Simulation summary

| crystal | case | method | remark | result |
|---|---|---|---|---|
| I-covered InP(110) at a coverage of 8.2 I atoms/nm², starting from the clean surface | 1.47 nm² slab cell | r2SCAN+rVV10 | a rebuilt layer, which a real surface needn't reach | mean Bader charge of added I bonded to 1 In -0.40 e; r(I-In), average bond length for added I atoms bonded to 1 In 2.700 angstrom |
| initially bare Cu2O(111), after adsorbing 2.4 HBr per nm² | 1.24 nm² cell | r2SCAN+rVV10 | a rebuilt layer, which a real surface needn't reach | mean Bader charge of added Br bonded to 2 Cu -0.42 e; r(Br-Cu), average bond length for added Br atoms bonded to 2 Cu 2.357 angstrom |
| HF-exposed β-Si3N4(10-10) with 4.5 NH2/nm² and 4.5 NH/nm², after 6.0 HF/nm² had adsorbed | 1.32 nm² slab cell | r2SCAN+rVV10 | - | mean Bader charge of added F bonded to 1 Si -0.88 e; r(F-Si), average bond length for added F atoms bonded to 1 Si 1.610 angstrom |
| GaN(10-10), with one NH2 on each top Ga and one H on each top N, after adsorbing 6.1 HF per nm² | 0.99 nm² cell | r2SCAN+rVV10 | - | mean Bader charge of added F bonded to 1 Ga -0.78 e; r(F-Ga), average bond length for added F atoms bonded to 1 Ga 1.837 angstrom |
| HCl-covered rutile GeO2(110) (1.9 HCl/nm², initially bare) | 1.07 nm² slab cell | r2SCAN+rVV10 | sensitive to the slab's thickness | mean Bader charge of added Cl bonded to 1 Ge -0.58 e; r(Cl-Ge), average bond length for added Cl atoms bonded to 1 Ge 2.238 angstrom |
| initially bare bixbyite Y2O3(111) after replacing 4.6 O per nm² with S | 1.94 nm² slab cell | r2SCAN+rVV10 | a rebuilt layer, which a real surface needn't reach | mean Bader charge of added S bonded to 3 Y -1.37 e; r(S-Y), average bond length for added S atoms bonded to 3 Y 2.681 angstrom |
| 4H-SiC(11-20) with 29.8 H per nm² adsorbed onto the initially bare surface | 1.07 nm² slab cell | r2SCAN+rVV10 | a rebuilt layer, which a real surface needn't reach | mean Bader charge of added H bonded to 1 Si -0.70 e; r(H-Si), average bond length for added H atoms bonded to 1 Si 1.490 angstrom |
| otherwise bare amorphous Al2O3 slab carrying 0.9 adsorbed HBr per nm² | 1.11 nm² slab cell | r2SCAN+rVV10 | a rebuilt layer, which a real surface needn't reach; one patch of a glass that a learned potential made | mean Bader charge of added Br bonded to 1 Al -0.82 e; r(Br-Al), average bond length for added Br atoms bonded to 1 Al 2.260 angstrom |
| O-covered GaAs(110) at a coverage of 13.3 O atoms/nm², starting from the clean surface | 1.35 nm² slab cell | r2SCAN+rVV10 | a rebuilt layer, which a real surface needn't reach | Bader charge averaged over added O bonded to 1 As and 1 Ga -1.26 e; mean r_O–Ga for added O bound to 1 As and 1 Ga 1.825 angstrom; average O–As bond distance of added O atoms bonded to 1 As and 1 Ga 1.752 angstrom |
| initially clean MgO(100) with 11.4 adsorbed HBr molecules per nm² | 1.41 nm² slab cell | r2SCAN+rVV10 | a rebuilt layer, which a real surface needn't reach | mean Bader atomic charge qB of added Br bonded to 2 neighboring Mg, one or more of them over 0.6 Å higher than the Br -0.83 e; mean bond length d_Br–Mg of an added Br atom bound to 2 Mg with at least one of them over 0.6 Å higher than itself 2.648 angstrom |
| bare SrO-terminated tetragonal SrTiO3(001) after adsorption of 0.8 HF per nm² | 1.21 nm² slab cell | r2SCAN+rVV10 | - | mean Bader charge of added H bonded to 1 O 0.61 e; r(H-O), average bond length for added H atoms bonded to 1 O 0.983 angstrom |
| fluorinated monoclinic ZrO2(001), with 7.5 bridging F per nm², after replacing 0.9 O per nm² by 2 F each | 1.07 nm² slab cell | r2SCAN+rVV10 | a rebuilt layer, which a real surface needn't reach | mean Bader charge of added F bonded to 1 Zr -0.68 e; r(F-Zr), average bond length for added F atoms bonded to 1 Zr 1.905 angstrom |
| initially bare monoclinic WO3(001), after adsorbing 5.5 HF per nm² | 1.08 nm² cell | r2SCAN+rVV10 | - | mean Bader charge of added F bonded to 1 W -0.69 e; r(F-W), average bond length for added F atoms bonded to 1 W 1.952 angstrom |
| F-covered Rh(111) at a coverage of 5.4 F atoms/nm², starting from the clean surface | 0.75 nm² slab cell | r2SCAN+rVV10 | r2SCAN+rVV10's magnetism here may be an artefact | mean Bader charge on adsorbed F coordinated to 3 Rh at the fcc site -0.62 e; mean bond length d_F–Rh of an fcc-site F adatom bonded to 3 Rh 2.217 angstrom |